DFT results

| Compound | Space group | System | Method | Remark | Result | lab value |
|---|---|---|---|---|---|---|
| TiHfCN | Pm, No. 6 | uniaxially strained by +1.6% along [001], zero transverse strain | r²SCAN | - | density of states within about 0.4 eV of the Fermi energy 0.294 states/eV per atom; E(ε) − E(0) 4.173 meV per atom; applied uniaxial stress (σ > 0 for tension) 7.750 GPa | - |
| ordered Zr0.8Hf0.2O2 | R-3m, No. 166 | biaxially strained by +2% in the (0001) plane, cell otherwise fixed | HSEsol | - | calculated bandgap 4.88 eV | - |
| Cu6ZnGe | P-6m2, No. 187 | (0001)-plane biaxial strain: +0.8% | PET-OMAD-S (machine-learned potential) | - | V/N 12.1 A^3/atom | - |
| LuTaS4 | P-4m2, No. 115 | - | PBE0 | doubtful: the step to a band edge, which was taken from another method's bands, may not hold here | calculated bandgap 1.09 eV | - |
| Al3PAs2 | P3m1 | - | PET-OMAD-S (machine-learned potential) | - | C44 32.71 GPa | - |
| TaW2 | Fmmm | -1.2% uniaxial strain along [001] | SCAN | - | density of states within about 0.2 eV of the Fermi energy 0.426 states/eV per atom; ⟨vF⟩ 8.125 10⁵ m/s | - |
| CsRbMgSe2 | P-4m2, No. 115 | - | DFT-LDA | - | V/N 32.9 A^3/atom | - |
| Ba2Zr2N3F3 | P4mm, No. 99 | (001)-plane biaxial strain: -1.5% | GGA-PBE | - | unit-cell parameter a 4.245 Å; c 9.612 Å; theoretical density 5.331 g/cm3; mean distance to the closest neighbouring atom 2.247 Å; distance from nitrogen to the closest atom in its first coordination shell 1.920 Å; longest N bond length in the first coordination shell 2.156 Å | - |
| clausthalite (PbSe) | - | input space group Pnma, No. 62 | PET-MAD-S 1.6 (machine-learned potential) | doubtful: it includes the strain energy of another functional's geometry | ΔEf -0.69 eV atom⁻¹ | formation enthalpy = -99.6 kJ/mol |
| MgCd2Zn2O5 | R3m | - | GGA-PBE | - | unit-cell parameter a 3.380 Å; c 42.40 Å; theoretical density 5.461 g/cm3; mean distance to the closest neighbouring atom 2.044 Å | - |
| B3Al2Sb5 | C2 | - | PBE+D3(BJ) | - | hole effective mass (harmonic mean over directions) 0.177 m₀ | - |
| La2TiMnS6 | Fm-3m, No. 225 | - | SevenNet-l3i5 (machine-learned potential) | - | lowest ω_opt(Γ) (< 0 if imaginary) -153.7 cm⁻¹ | - |